Simulation summary

* Mo3Al (No. 223), vacancy-mediated Bi diffusion, on Mo's site, paired with a vacancy of Mo: PBEsol on r2SCAN geometries (remark: not checked against measurements; an upper bound; activation energies built on it missed their lab check) migration barrier in all three dimensions 4.41 eV, energy of the highest solute–vacancy exchange transition state above the lowest-energy solute–vacancy pair 3.31 eV
* amorphous As2Se3 network, reaction As-As + H2 → As-H + H-As of one molecule with one As-As bond, lowest found in a search over such bonds: r2SCAN+rVV10 (remark: barely checked against measurements; a learned potential made the glass; probably about 0.2 eV too low, to judge by coupled cluster on molecules) reaction barrier measured from the free molecule and the empty glass 1.77 eV
* amorphous In-Zn oxide (In:Zn = 1:2), O atom (bonded to 4 Zn; 3.03 Å from the defect) at interstitial H (charge -1; as a hydroxyl; nearest metals Zn at 2.2 Å, Zn at 2.5 Å, Zn at 2.6 Å, In at 2.8 Å and In at 2.9 Å): LAK on r2SCAN geometries (remark: such values missed their lab check; a learned potential made the glass; it may ionize in a larger cell; metals trap two of the electrons, and in HSE06 such forms are almost never as stable as charge +1) ¹⁷O C_Q 1.64 MHz
* AuAl2 (purple plague) (No. 225), Ni_Au: DFT (r2SCAN) (remark: not checked against measurements) solution energy of Ni relative to bulk Ni and bulk Au 0.04 eV